Computed values

## Sr3Ca3Pt3Ag2Au (C2)
optB88-vdW results
theoretical E_gap: 0.00 eV

## BaCaHf2O6 (Imm2), on the lattice of SrCaHf2O6
DD-PBE0 results
theoretical E_gap: 6.36 eV

## Rh4As4Se3S (R3)
evGW0@PBEsol results
theoretical E_gap: 1.65 eV

## vanadium(II) selenide (No. 187), at the lattice parameters of TiSe
PBEsol results
theoretical E_gap: 0.00 eV

## TiMo3Si2C6 (P3m1), -0.75% uniaxial strain along [0001]
HISS+SOC results
theoretical E_gap: 0.00 eV

## S2 Se4 Sn1 Ti2 (No. 156), at the lattice parameters of Hf₂SnS₂Se₄
HISS results
theoretical E_gap: 1.09 eV

## Ca1 Cd1 Si1 (No. 129)
HISS+SOC results
theoretical E_gap: 0.00 eV

## AlBN2 (Pmc21), -1.2% biaxial strain in the (100) plane
HSE06 results
theoretical E_gap: 5.79 eV

## Si3Ge3N8 (Cc)
r²SCAN results
theoretical E_gap: 4.08 eV

## Ba1 Hf1 O6 Sc2 (No. 146)
r2SCAN0 results
theoretical E_gap: 7.26 eV

## lanthanum yttriate (No. 194)
HISS+SOC results
theoretical E_gap: 5.59 eV

## ordered AlP₀.₂As₀.₈ (No. 160), at the lattice parameters of Ga₅PAs₄
optB88-vdW results
theoretical E_gap: 1.60 eV